| formula | system | theory | remark | result |
|---|---|---|---|---|
| gaseous Ga(allyl)3 | name: tris(allyl)gallium | ωB97M-V//ωB97X-D3(BJ) | not checked against measurements | vertical ionization potential 8.28 eV; adiabatic ionization energy (AIE) 7.52 eV; electron affinity (adiabatic) 0.49 eV; vertical electron detachment energy of the anion 1.38 eV |
| an extra Na atom in amorphous MgSiO3 | Fermi level at mid-gap | r²SCAN+rVV10 on r²SCAN geometries | not checked against measurements; a learned potential made the glass | equilibrium charge state 1 e |
| MoF<sub>5</sub>* + H* → MoF<sub>4</sub>* + HF* step on the (110) surface of Mo | - | RPBE//rev-vdW-DF2 | this method puts whole depositions too far uphill | energy change of the surface reaction, each species adsorbed on its own 1.02 eV |
| amorphous In-Ga-Zn oxide (In:Ga:Zn = 1:1:2) | O atom (bonded to 2 Ga and 1 Zn; 2.60 Å from the defect) at an O vacancy (charge 0; the missing O was bonded to 2 In and 1 Ga; nearest metals In at 2.0 Å, In at 2.4 Å, Ga at 2.6 Å, Zn at 3.1 Å and In at 3.8 Å) | r²SCAN | not checked against measurements; a learned potential made the glass; with the core hole its sign may differ | initial-state O 1s core-level binding energy shift relative to the O average in the defect-free film 0.55 eV; ΔE<sub>B</sub>(O 1s, initial state) with respect to the same site in the defect-free cell 0.34 eV |
| aqueous [Cd(H2O2)(OH)2(H2O)2] | distorted square pyramidal, singlet, ligand bound by 1 OH, protonated at O and coordinated O; ligand, in any protonation state: peroxide | B3LYP-D4/C-PCM with no outer waters | - | bond length from Cd to the ligand's OH 2.686 Å; shortest cadmium–hydroxide bond length 2.101 angstrom; maximum Cd–OH bond distance 2.137 angstrom; minimum Cd–O(H2O) bond distance 2.409 angstrom; d<sub>max</sub>(Cd–OH2) 2.437 angstrom |
| surface reaction Al(N(CH<sub>3</sub>)<sub>2</sub>)3Cl(ads) → Al(N(CH<sub>3</sub>)<sub>2</sub>)3(ads) + Cl(ads) on NiAl(110) with mixed Al/Ni termination | - | rev-vdW-DF2 | - | transition-state Al–Cl bond length for the bond being broken 2.46 angstrom; imaginary frequency of the transition state (magnitude, rigid slab) 55 cm⁻¹; net charge on the adsorbate at the saddle point (Bader partitioning) -1.02 e; ZPE(TS) − ZPE(reactant state) -0.06 eV |
| the reaction SiF3* → SiF2* + F* on Rh(211) | - | optB88-vdW//rev-vdW-DF2 | not checked against measurements | energy change of the surface reaction, each species adsorbed on its own 0.47 eV |
| reduced-density amorphous InGaZnO<sub>4</sub> (ρ = 5.24 g cm⁻³) | Zn atom (with a share of the trapped electrons; neighbours O at 1.94 and 2.07 Å; nearest metal Ga at 2.51 Å; 1.57 Å from the defect) at an O vacancy (charge 0; the missing O was bonded to 1 In, 1 Ga and 1 Zn; nearest metals Zn at 1.6 Å, Ga at 1.8 Å, In at 2.5 Å, Zn at 2.6 Å and In at 3.1 Å) | LAK on r²SCAN geometries | such values missed their lab check; a learned potential made the glass | C_Q(⁶⁷Zn) 34.4 MHz; η<sub>Q</sub> 0.82 |
| amorphous HfO<sub>2</sub> with 6.7 OH per 100 Å² of surface | reaction Hf(NMe2)4 → HfC8H24N4(H)* (in which the surface's O-H bond parts, with what it took from the surface in brackets; Hf(NMe2)4 = tetrakis(dimethylamido)hafnium) at a full inhibitor layer of hexamethyldisilazane (bound by SiMe3(NHSiMe3) + H* → SiC3H9* + SiC3H11N; 2.5 per nm²), less one molecule per cell,, surface cell area 1.19 nm², p = 10 Pa | transition-state theory on optB88-vdW//r²SCAN+rVV10 | not checked against measurements; a product has no bond to the surface, and might desorb; one patch of a glass that a learned potential made; the product can fall back, so it assumes a further step that takes 1 s; with estimated vibrations | log10(r<sub>net</sub> / s⁻¹) per site at 150 °C, competing reactions neglected -7.0; log10(r<sub>net</sub> / s⁻¹) per site at 250 °C, competing reactions neglected -9.5; log10(r<sub>net</sub> / s⁻¹) per site at 350 °C, competing reactions neglected -11.3 |
| O site occupied by H in a stack of amorphous HfO<sub>2</sub> between two TaN(001) contacts with an extra 4.8 O per nm² | distance to the outermost electrode plane 1.9 Å, interface 1, neighbours: 2 Hf, 1 Ta, sheet density 8.0×10¹³ cm⁻² | LAK | one site in one model; the defect moves or rebonds away from this site | Bader electrons gained by the electrode from the defect 0.63; Q<sub>Bader</sub>(H) -0.56 e |
| gaseous Ga(SiCl3)Cl2⁻ | doublet, anion of: dichloro(trichlorosilyl)gallium | ωB97X-D3(BJ) | - | Ga Hirshfeld charge 0.08 e; Hirshfeld charge on the trichlorosilyl ligand -0.37 e; Hirshfeld partial charge of each terminal Cl ligand at the Ga center -0.35 e; Ga Hirshfeld spin population 0.65; Hirshfeld spin population on the trichlorosilyl ligand 0.19; Hirshfeld N<sub>α</sub> − N<sub>β</sub> for each terminal Cl on the central Ga 0.08 |
| periodic (110) heterostructure of alternating SrTiO<sub>3</sub> and LaScO<sub>3</sub> perovskite layers | 1 and 1 cation planes in turn, stress-free, space group P21, pseudocubic axes a ≤ b, single domain at 0 K and fixed strain | r²SCAN+rVV10 with PBEsol's Born charges and ε∞ | this method missed its lab check; the cell is polar, so this may be a frozen ferroelectric's response; omits the quantum motion that keeps real SrTiO3 non-polar | average static dielectric constant 42.8; zero-frequency relative permittivity along the layer normal 53.6; zero-frequency relative permittivity along a 41.9; static dielectric tensor component ε<sub>bb</sub> 42.8; zero-frequency relative permittivity for E ∥ c 43.6 |